Crystal; Symmetry; System; Theory; Remark; Result
(101) face of alpha-cristobalite SiO2 carrying 4.9 hydroxyls per square nanometre as single silanols; -; "surface O atom (bonded to H and Si, and to Mn of the adsorbate; donating an H bond to O; 0.3 Å below the adsorbate-free surface's top heavy atom) beside the adsorbed product of the step O-H* + Mn(MeCp)(CO)3 → O-Mn(CO)3* + MeCpH, coverage 0.61 per nm²"; r2SCAN+rVV10; the product may have lower forms; "d(O–H) 0.98 Å; d(O–Si) 1.66 Å; O–Mn bond length to the adsorbate 2.35 Å; hydrogen-bond distance from the donated H to the O acceptor 2.06 Å"
rhodium silicide (RhSi); Pnma, #62; Ni impurity, rich limits set by the pure elements or spontaneous vacancies, ignoring other compounds; r²SCAN; not checked against measurements; "Q_int (equilibrium, Rh-rich, from the most stable site) 2.17 eV; Q_int (equilibrium, Si-rich, from the most stable site) 3.86 eV"
TaC(001)/m-HfO2(001)/TaC(001) stack; -; "O vacancy (2.1 Å into the monoclinic HfO2(001) from the electrode's outer plane; nearest its centre are Hf at 1.8 Å, Ta at 2.2 Å and Hf at 2.2 Å) in a stack"; PBEsol on r2SCAN geometries; "atoms' shifts narrowly missed their lab check; one small model of the interface; the stack has a lower, rebuilt form; atoms move off their sites"; "defect-induced initial-state Ta 4f core-level shift for one atom 3.5 Å from the defect center 0.02 eV; defect-induced initial-state Hf 4f core-level shift for one atom 3.6 Å from the defect center -0.12 eV; defect-induced initial-state O 1s core-level shift for one atom 3.6 Å from the defect center 0.11 eV; defect-induced initial-state Ta 4f core-level shift for one atom 3.8 Å from the defect center 0.01 eV; defect-induced initial-state O 1s core-level shift for one atom 3.8 Å from the defect center 0.67 eV"
Ru(PhEt)(chd) adsorbed on Ru(10-15) precovered with 5.9 NH per nm²; -; 1.69 nm² cell, PhEt: ethylbenzene, chd: 1,3-cyclohexadiene; r2SCAN+rVV10//rev-vdW-DF2; "the same calculation in rev-vdW-DF2 missed its lab check on clean surfaces; a bond is so stretched that an adsorbate may be little more than its pieces; the layer rearranges into a higher form than its reference, and a lower one may exist; an adsorbate's ring lies on the surface, and has nearly left its metal; it may split as it lands; an adsorbed state may be short-lived; the search may have missed a lower arrangement of the layer"; coverage-induced change in adsorption energy from the clean surface (positive if weaker) 2.81 eV
hexagonal La2O3; P-3m1; Mn on La's site, charge +2, spin 1, about C3v symmetry, nucleus: La with 7 O at 2.32 to 2.85 Å, 3.43 Å from the atom with the most spin, mean of 3 alike; HSE06; "hardly checked against measurements for such a metal; the isotropic part lacks core polarization"; "principal ¹³⁹La hyperfine coupling of smallest magnitude 16.2 MHz; intermediate-magnitude principal value of the HFC tensor A(¹³⁹La) 17.0 MHz; lanthanum-139 principal hyperfine constant A_zz (largest in magnitude) 23.9 MHz"
adsorbate-free Co(0001); -; "surface Co atom (bonded to 9 Co, and to 2 C and Mo of the adsorbate; 0.3 Å above the adsorbate-free surface's top heavy atom) beside intact adsorbed Mo(C6H6)2, coverage 1.19 per nm²"; r2SCAN+rVV10; partly dissociated, with a bond stretched by over 18%; "smallest bonded Co–Co distance 2.42 Å; longest Co-Co bond distance 2.61 Å; smallest r(Co–C) to the adsorbed species 2.22 Å; longest Co–C(ads) bond length 2.24 Å; Co–Mo bond length to the adsorbate 2.77 Å"
hydroxylated α-Al2O3(0001), with 15.3 bridging OH per nm²; -; band of the symmetric C-H stretch of CH3 bonded to Si (3 modes per cell) at the reacting site before the step O-SiMe3* + TiCl4 → O-TiCl3* + SiMe3Cl (earlier: SiMe3(NMe2) binds at O-H and loses NMe2 as HNMe2), 1.4 nm² cell; r2SCAN+rVV10; not checked against measurements; per-cell infrared absorption intensity for light polarized normal to the surface 2.7 km/mol
F–Si(100)(2×1) with one Si–F bond per dimer atom; -; "O atom (in CH2O2; bonded to C, and to Si of the surface) of reacted HCOOH (inserted into a surface Si-Si bond), coverage 0.85 per nm²"; HSE06 ΔSCF on r2SCAN+rVV10 geometries; other products may be lower; binding energy E_b of the oxygen 1s level with respect to the vacuum level of the surface without adsorbates (calibrated to one measured line) 538.22 eV
vacuum-separated ZrO2 (111) slab containing 5 cation planes and constructed from the non-centrosymmetric orthorhombic structure (space group Pca2_1); -; polar axis c, with 4 × (O added as a peroxide) on each face per 46 Å² cell; one-shot HSE06 on r2SCAN+rVV10 orbitals and geometries; not checked against measurements; shift in bulk-based ionization potential from the bare-slab value (averaged over both surfaces) 0.59 eV
CH3CH2I(ad) → CH2CH2I(ad) + H(ad) on EtCp/Mo(110) (EtCp precoverage 2.3 × 10¹⁴ cm⁻²); -; 1.75 nm² cell; rev-vdW-DF2; "this method missed its lab check on clean surfaces' barriers; the path may rise further; any barrier to entering the layer is left out; only an estimate, as no saddle converged; a reactant or product has no intact minimum; further bonds break past the saddle"; transition-state level on the energy profile, with the gas-phase reactant as zero -0.48 eV
rutile titania; -; Fe_{Ti}, net spin 4 μB at charge +2 and 3 μB at charge +1; HISS; "one charge is never the lowest (negative U); the spin is unsure; a lower electronic state was found; depends on the cell's size; the host also self-traps holes; such values missed their lab check"; vertical absorption energy for exciting a valence band electron to the defect at charge +2 2.04 eV
Ir; Fm-3m; solute Ag on the (111) surface, unreconstructed, with the B step (close-packed, with a triangular microfacet), on the vicinal (332) surface with terraces 12.5 Å wide, one Ag per 8.1 Å of step; PBEsol; the same calculation in r2SCAN+rVV10 missed its lab check; "E_terrace − E_step (total energies at the most stable site of each kind, positive if the step is preferred) 0.54 eV; change in step line energy upon Ag segregation from the terrace to the step edge -66 meV/Å; log10 enrichment factor of the preferred step site over the preferred terrace site from dilute-limit Boltzmann statistics at 25 °C 9.1; log10 enrichment factor of the preferred step site over the preferred terrace site from dilute-limit Boltzmann statistics at 200 °C 5.8; log10 enrichment factor of the preferred step site over the preferred terrace site from dilute-limit Boltzmann statistics at 400 °C 4.0"
RhH(PF3)4* dissociation to Rh(PF3)4* + H* on H/Rh(111) with an initial coverage of 7.6 H atoms/nm²; -; 1.57 nm² cell; RPBE//rev-vdW-DF2; -; transition-state level on the energy profile, with the gas-phase reactant as zero 1.41 eV
copper dialuminide (CuAl2); I4/mcm, #140; randomly distributed P_Al substitutional defects, 6.2 per 100 lattice sites, or 9% of the Al sites, atoms at rest, averaged over directions; LDA + Kubo-Greenwood on PBEsol geometries; -; "residual electrical resistivity 25.0 μΩ·cm; ratio of residual resistivity ρ_0 to defect content 4.0 μΩ cm per % of sites"
zincblende silicon carbide; -; N_{C}-Va_{Si} complex, 3C polytype, charge -1, C3v symmetry, atom: the defect's N, with 3 Si as neighbours; HSE06 at r2SCAN's lattice; -; highest local vibrational mode (LVM) frequency with only this atom allowed to move 755 cm^-1
amorphous indium gallium zinc oxide with an atomic ratio of In:Ga:Zn = 2:1:3; -; "In atom (bonded to 6 O; 3.91 Å from the defect) at interstitial H (charge -1; as H on metal; nearest metals Zn at 1.6 Å, In at 1.9 Å, In at 3.1 Å, In at 3.3 Å and Zn at 3.5 Å)"; LAK on r2SCAN geometries; "such values missed their lab check, which had only other elements; a learned potential made the glass; usually not the lowest form at this charge; the sign means little, as η is near 1"; C_Q (e²qQ/h) of ¹¹⁵In -187 MHz
wurtzite gallium(III) nitride; -; S_{N}-Va_{N} complex, net spin 0 μB at charge +2 and 1 μB at charge +1; HSE06; "the pair isn't bound at some charges; from an extrapolated curve; such barriers missed their lab check, and real ones can be far lower"; classical electron capture barrier at charge +2 from the configuration coordinate diagram 0.01 eV
IrAl; Pm-3m; Mo migration by the vacancy mechanism, on Ir's site, paired with a vacancy of Ir; r²SCAN; "not checked against measurements; the ideal crystal is unstable in this method; may not be converged with the cell's size; a structure wasn't relaxed in its final electronic state"; solute–vacancy binding energy (positive = attractive) -0.40 eV
bare Ge(100), with buckled dimers (p(2×2)); -; "band of the Mo-Ge stretch of Ge bonded to three Ge and Mo (mixed with the motion of the slab's own bonds; one mode per cell) at the reacting site after the step MoO2Cl* → MoO2* + Cl* (earlier: MoO2Cl2 dissociates at its bond to Cl), 1.3 nm² cell"; PBEsol; "not checked against measurements; the product may have lower forms"; per-cell infrared absorption intensity for light polarized normal to the surface 0.0 km/mol
amorphous indium gallium zinc oxide with an atomic ratio of In:Ga:Zn = 1:4:1; -; "O atom (bonded to 3 Ga; 1.60 Å from the defect) at interstitial H (charge +1; as a hydroxyl; nearest metals Ga at 2.3 Å, Ga at 2.4 Å, Ga at 2.7 Å, Ga at 3.0 Å and Ga at 3.0 Å)"; r²SCAN; "such values missed their lab check; a learned potential made the glass"; "¹⁷O C_Q 3.38 MHz; asymmetry parameter η of the electric field gradient tensor 0.60"
an O vacancy in amorphous Ga-Zn oxide (Ga:Zn = 1:5); -; 150-atom sample no. 1; HSE06 (relaxed in HSE06) + transition-state theory with r2SCAN prefactors; "a learned potential made the glass; not checked against measurements"; log10 of the diffusion prefactor in cm²/s (charge +2, 100 to 400 °C) -1.4
zero-bias junction of FE Hf0.5Zr0.5O2(001) (Pca2_1) with Ta-terminated TaN(111) on both sides; -; 8 cation planes thick, ordered alloy, rock-salt TaN strained to fit the film, abrupt single-domain model, polarization counted from cubic fluorite, with 1 O removed for each outermost cation at its top interface, polarized away from the top interface; RPBE on r2SCAN+rVV10 geometries; "not checked against measurements; an electrode reconstructed in the reference capacitor; includes any change in the interface's reconstruction"; O extraction energy from the stoichiometric interface (μ_O from O2 at 0 K, no correction applied) 4.29 eV per O removed
adsorbate-free W(110); -; "surface W atom (bonded to 10 W, and to Cl of the adsorbate; level with the adsorbate-free surface's top heavy atom; one of 6 alike) beside the adsorbed product of the step TiCl3* → TiCl2* + Cl* (earlier: TiCl4 dissociates at its bond to Cl), coverage 0.88 per nm²"; r2SCAN on r2SCAN+rVV10 geometries; the product may have lower forms; "ground-state QTAIM charge of W 0.14 e; QTAIM charge of W in the presence of the core hole, including the hole's charge -0.42 e; spread of initial-state W 4f7/2 binding-energy shifts over like sites (maximum minus minimum) 0.08 eV"
Ge4SSe3; P-1, #2; Si_{Se}, an ordered alloy, on the 2i site with 3 Ge neighbours at a mean 2.57 Å; HSE06; a charge may not be stable; "zero-phonon line (ZPL) for electron capture at q = -1 0.87 eV; reorganisation energy λ for electron capture by a centre of charge -1 0.60 eV; ⟨ħω⟩ (e⁻ capture, initial q = -1) 11 meV; lower bound to the Huang-Rhys S factor for electron capture at a centre in charge state -1 52.0; classical nonradiative multiphonon (NMP) barrier for electron capture in charge state -1 0.03 eV"